ordered Hg₀.₂₅Cd₀.₅Zn₀.₂₅O (I4̄) / HSE06 hybrid DFT / theoretical band gap 0.6 eV
CuAl₂PN₄ (Pmn2₁) / r2SCAN meta-GGA / theoretical band gap 2.7 eV
TiTaVO₇ (P2₁3) / r2SCAN meta-GGA / theoretical band gap 3.1 eV
LiCu₄Cd₁₀Ga₅S₂₀ (P2) / r2SCAN meta-GGA / theoretical band gap 0.8 eV
Ni2Cu2Be3Si (Pn-3m) / r2SCAN meta-GGA / theoretical band gap 0.0 eV
SrCa₂O₃ (I4/mmm) / HSEsol / theoretical band gap 4.9 eV
Bi₄Cu₄S₉ (Pnma) / HSE06 hybrid DFT / theoretical band gap 1.6 eV
ordered CsIn₀.₅Ga₀.₅Te₀.₅S₁.₅ (C2/c) / HSE06 hybrid DFT / theoretical band gap 3.2 eV
ZnGe₂Se₃ (Pmmn) / HSE06 hybrid DFT / theoretical band gap 1.6 eV
CaO (calcia) (P6₃/mmc) / HSE06 hybrid DFT / theoretical band gap 5.0 eV; vs experiment: CaO (Fm-3m): band gap = 6.9 eV (direct, optical)
Gd₈AgGa₇O₂₄ (P1) / r2SCAN meta-GGA / theoretical band gap 0.3 eV
Cs3Mn2Se4 (Cmcm) / HSE06 hybrid DFT / theoretical band gap 1.4 eV